{"compound": "zinc-blende boron monoarsenide", "system": "Sr dopant on a B site (Sr_B)", "method": "DD-RSH-CAM", "nearest-neighbor Sr-As distance (charge state +1) [angstrom]": 2.52, "Sr displacement from the ideal lattice site, charge state +1 [angstrom]": 0.98, "nearest-neighbor Sr-As distance (charge state 0) [angstrom]": 2.56, "Sr displacement from the ideal lattice site, charge state 0 [angstrom]": 0.96, "nearest-neighbor Sr-As distance (charge state -1) [angstrom]": 2.61, "Sr displacement from the ideal lattice site, charge state -1 [angstrom]": 0.97}